DFT results

Compound & System & Functional & Remark & Result \\
\hline
bare Mo(110) & MoO2Cl2 adsorbed on a full inhibitor layer of hexanethiol (bound by HexSH → C6H13S* + ½ H2; 5.9 per nm²), 1.54 nm² cell & rev-vdW-DF2//r2SCAN+rVV10 & not checked against measurements; it binds more strongly between the inhibitors & molecular adsorption energy (negative if bound) -0.57 eV \\
a-SiO$_2$ with an OH site density of 4.1 sites/nm² & bis(N,N'-diisopropylacetamidinato)cobalt adsorbed on a full inhibitor layer of (dimethylamino)trimethylsilane (bound by SiMe3(NMe2) + H* → SiC3H9* + C2H7N; 2.8 per nm²), 1.45 nm² surface unit cell, gas-phase pressure of 10 Pa & transition-state theory on rev-vdW-DF2//r2SCAN+rVV10 & not checked against measurements; one patch of a glass that a learned potential made; the slab has a lower form; with estimated vibrations & log10 θ$_{eq}$ of the intact molecule at 250 °C, neglecting reactions -9.9 \\
a-HfO$_2$ with an OH site density of 6.7 sites/nm² & reaction O-H* + HfCp(NMe2)3 → O-Hf(C5H5)(NMe2)2* + HNMe2 (HfCp(NMe2)3 = (cyclopentadienyl)tris(dimethylamido)hafnium) at a full inhibitor layer of octylphosphonic acid (bound by OctPO3H2 + OH* → PC8H17O3* + H* + H2O; 5.0 per nm²), less one molecule per cell,, 1.19 nm² periodic slab model & optB88-vdW//r2SCAN+rVV10 & not checked against measurements; from a constrained structure, not a true saddle; one patch of a glass that a learned potential made; the reference layer relaxed to a lower form & transition-state level, with the zero of energy at the separated reactants 6.78 eV; reaction barrier from the adsorbed state 7.89 eV; change in transition-state energy on inhibition, inhibited minus uninhibited, most favourable site on each surface 8.52 eV \\
clean (100) surface of TiN & reaction Ru(tmm)(CO)3 → Ru(tmm)(CO)2* + CO* (Ru(tmm)(CO)3 = tricarbonyl(trimethylenemethane)ruthenium) at a full inhibitor layer of 1,3-dimethylimidazol-2-ylidene (bound by IMe → C5H7N2* + ½ H2; 3.4 per nm²), less one molecule per cell,, 1.78 nm² surface unit cell, gas-phase pressure of 10 Pa & transition-state theory on optB88-vdW//r2SCAN+rVV10 & not checked against measurements; a higher saddle may lie on the way; an unconfirmed saddle; its electronic state is in doubt; the product can fall back, so it assumes a further step that takes 1 s; with estimated vibrations & common logarithm of the net per-site reaction rate in s⁻¹ at 150 °C, competition from other reactions ignored -10.0; common logarithm of the net per-site reaction rate in s⁻¹ at 250 °C, competition from other reactions ignored -10.6; common logarithm of the net per-site reaction rate in s⁻¹ at 350 °C, competition from other reactions ignored -11.1 \\
amorphous Si3N4 with 4.3 NH2 and 4.3 NH per nm² & reaction N-H* + HfCl4 → N-HfCl3* + HCl at a full inhibitor layer of (3-aminopropyl)triethoxysilane (bound by APTES → SiC9H22NO3* + H*; 1.7 per nm²), 1.16 nm² cell, gas at 10 Pa & transition-state theory on rev-vdW-DF2//r2SCAN+rVV10 & not checked against measurements; its edge-sharing tetrahedra may be unusually reactive; one patch of a glass that a learned potential made; other bonds change too; the reference layer relaxed to a lower form; the slab has a lower form; with estimated vibrations & common logarithm of the net per-site reaction rate in s⁻¹ at 150 °C, competition from other reactions ignored -4.3; common logarithm of the net per-site reaction rate in s⁻¹ at 250 °C, competition from other reactions ignored -0.7; common logarithm of the net per-site reaction rate in s⁻¹ at 350 °C, competition from other reactions ignored 1.4 \\
bare Ru(0001) surface & reaction CoCp2 → C10H9Co* + H* (by C-H scission; CoCp2 = bis(cyclopentadienyl)cobalt) at a full inhibitor layer of acetylacetone (enol) (bound by Hacac → C5H7O2* + ½ H2; 2.5 per nm²), less one molecule per cell,, 1.57 nm² surface unit cell, gas-phase pressure of 10 Pa & transition-state theory on rev-vdW-DF2//r2SCAN+rVV10 & not checked against measurements; assumes that the H is carried off; with estimated vibrations & common logarithm of the net per-site reaction rate in s⁻¹ at 150 °C, competition from other reactions ignored 4.3; common logarithm of the net per-site reaction rate in s⁻¹ at 250 °C, competition from other reactions ignored 4.2; common logarithm of the net per-site reaction rate in s⁻¹ at 350 °C, competition from other reactions ignored 4.2 \\
bare W(110) surface & tris(acetylacetonato)ruthenium adsorbed, 1.48 nm² periodic slab model & optB88-vdW//r2SCAN+rVV10 & not checked against measurements; crowded by its periodic images; the adsorbed molecule has a nearly broken bond & molecular adsorption energy (negative if bound) -6.59 eV \\
native-oxide model for ruthenium consisting of a disordered RuO$_2$ layer on Ru(0001) with 3.8 OH per square nanometre & tricarbonyl(trimethylenemethane)ruthenium adsorbed on a full inhibitor layer of butylphosphonic acid (bound by BuPO3H2 + OH* → PC4H10O3* + H2O; 3.8 per nm²), 1.57 nm² periodic slab model & r2SCAN+rVV10 & not checked against measurements; one patch of a glass that a learned potential made & molecular adsorption energy (negative if bound) -0.73 eV \\